Q: What does DFT (LDA) give for monoclinic Y2CuAgSe4 (space group Pm, monoclinic) (remark: doubtful: it includes the strain energy of another functional's geometry)?
A: The mixing enthalpy with respect to P2/m YCuSe2 and P2/m YAgSe2 is 8.002 meV/atom.